monoclinic HfO2 [P21/c], W on Hf's site next to interstitial H, in its lowest form at each charge
functional: DD-r2SCAN
remark: the supercell may bias an open shell's anisotropy; not checked against measurements
dE_f/dε for biaxial strain in the (001) plane, tension positive, q = 0: -17 meV/%
dE_f/dε (uniaxial stress ∥ [100], tensile ε > 0, q = 0): 17 meV/%